## Nb4B2SnGe (P-6m2), neutral Sn-on-Ge antisite, 32-atom cell
hybrid DFT (HSE06) results
density of states within about 0.4 eV of the Fermi level: 0.393 states/eV per atom

## NiSeS (P2_13, cubic), (001) slab, 14.2 Å film
DFT (r2SCAN) results
surface energy: 0.30 J/m2